First-principles data

We ran r2SCAN+rVV10 on Fm-3m NaF(100) grown on Pna2₁ MgSiN₂(010), fit 2 and found that its work of separation is 0.561 J m-2, its smallest cross-interface atomic separation is 1.97 Å and its interfacial dipole shift is -1.53 eV.
We ran r2SCAN+rVV10 on Fd-3m MgAl₂O₄(111) grown on Fm-3m Li₂O(111) and found that its work of separation is 2.94 J m-2, its smallest cross-interface atomic separation is 1.71 Å and its interfacial dipole shift is -0.524 eV.
When F-43m InP(110) grown on Pnma SnSe(100) is calculated with r2SCAN+rVV10, the work of separation is 0.438 J m-2, the smallest cross-interface atomic separation is 2.67 Å and the interfacial dipole shift is 0.726 eV.
When P-42₁c Pd₄Se(100) grown on R-3c GaF₃(10-11) is calculated with r2SCAN+rVV10 (remark: this method failed a lab check: work of separation), the work of separation is 1.01 J m-2.
We ran r2SCAN+rVV10 on R-3m CdCl₂(0001) grown on Fm-3m CaF₂(111) and found that its work of separation is 0.295 J m-2, its smallest cross-interface atomic separation is 3.20 Å and its interfacial dipole shift is -0.171 eV.
We ran r2SCAN+rVV10 on Fm-3m SrF₂(110) grown on Pm-3m SrZrO₃(100), fit 4 and found that its work of separation is 1.00 J m-2, its smallest cross-interface atomic separation is 2.29 Å and its interfacial dipole shift is -1.19 eV.
We ran r2SCAN+rVV10 on P42/mnm Ti2N(210) on P63mc AlN(0001)A, fit 2 (remark: this method failed a lab check: work of separation) and found that its work of separation is 3.93 J m-2.
When Fm-3m Ir(111) on Im-3m Nb(110), fit 2 is calculated with r2SCAN+rVV10, the work of separation is 5.96 J m-2, the smallest cross-interface atomic separation is 2.50 Å and the contact potential difference is 0.920 eV.
We ran r2SCAN+rVV10 on P6₃/mmc Zr₂InN(0001) grown on Pnma SrSnO₃(001) (remark: this method failed a lab check: work of separation) and found that its work of separation is 4.49 J m-2.
When Fm-3m NaBr(110) grown on R-3m Ba₃Nb₂O₈(01-12) is calculated with r2SCAN+rVV10, the work of separation is 0.820 J m-2, the smallest cross-interface atomic separation is 2.22 Å and the interfacial dipole shift is 0.604 eV.
We ran r2SCAN+rVV10 on R-3m BaGeF6(11-20) on R-3c Al2O3(0001) and found that its work of separation is 0.869 J m-2, its smallest cross-interface atomic separation is 1.79 Å and its interfacial dipole shift is 1.26 eV.
We ran r2SCAN+rVV10 on Pnma SrHfO₃(010) grown on I-42m Cu₂CdSnS₄(001) and found that its work of separation is 0.959 J m-2, its smallest cross-interface atomic separation is 1.98 Å and its interfacial dipole shift is 0.00995 eV.
When Fm-3m ThGe(100) grown on P4/mmm TiAl(001) is calculated with r2SCAN+rVV10, the work of separation is 2.89 J m-2, the smallest cross-interface atomic separation is 2.62 Å and the contact potential difference is -0.932 eV.
When F-43m CdS(100) grown on P-42m AgIn₅Se₈(001) is calculated with r2SCAN+rVV10, the work of separation is 0.741 J m-2, the smallest cross-interface atomic separation is 2.44 Å and the interfacial dipole shift is 0.773 eV.
We ran r2SCAN+rVV10 on P-31m SrSb₂O₆(10-12) grown on I-4 ZnGa₂S₄(100) and found that its work of separation is 0.709 J m-2, its smallest cross-interface atomic separation is 1.90 Å and its interfacial dipole shift is -1.18 eV.
We ran r2SCAN+rVV10 on P-3m1 MgCl2(0001) on Pmn21 AgCu2PS4(010) and found that its work of separation is 0.218 J m-2, its smallest cross-interface atomic separation is 3.49 Å and its interfacial dipole shift is -0.0438 eV.
We ran r2SCAN+rVV10 on Fm-3m TiN(100) on R-3m Cs2O(0001) (remark: this method failed a lab check: work of separation) and found that its work of separation is 0.374 J m-2.
We ran r2SCAN+rVV10 on W(110) on a Nb₂O₅(100) substrate (remark: this method failed a lab check: a work of adhesion's change between two substrates) and found that its work of separation is 2.41 J m-2, its metal–substrate work of adhesion Wa (not exceeding 2σ_metal) is 2.41 J m-2 and its contact angle is 113 degrees.
We ran r2SCAN+rVV10 on P6₃/mmc BN(0001) grown on Fm-3m CaTe(100) and found that its work of separation is 0.285 J m-2, its smallest cross-interface atomic separation is 3.76 Å and its interfacial dipole shift is -0.234 eV.
When Fm-3m Ar(100) on Pnma Cd2GeAs4(001) is calculated with r2SCAN+rVV10, the work of separation is 0.111 J m-2, the smallest cross-interface atomic separation is 3.81 Å and the interfacial dipole shift is -0.223 eV.
When Fm-3m Cu(111) grown on Fm-3m YH₂(111) is calculated with r2SCAN+rVV10, the work of separation is 2.11 J m-2, the smallest cross-interface atomic separation is 1.82 Å and the contact potential difference is 2.14 eV.
We ran r2SCAN+rVV10 on Pm-3m SrTiO₃(110) grown on P2₁/c Pb₂O₃(100) and found that its work of separation is 0.805 J m-2, its smallest cross-interface atomic separation is 2.54 Å and its interfacial dipole shift is -0.120 eV.
When Fm-3m LaSb(100) on P42/mnm SnO2(100), fit 3 is calculated with r2SCAN+rVV10 (remark: this method failed a lab check: work of separation), the work of separation is 1.63 J m-2.
We ran r2SCAN+rVV10 on Fm-3m BaF₂(111) grown on R-3c Ga₂O₃(0001) and found that its work of separation is 0.821 J m-2, its smallest cross-interface atomic separation is 1.95 Å and its interfacial dipole shift is -1.27 eV.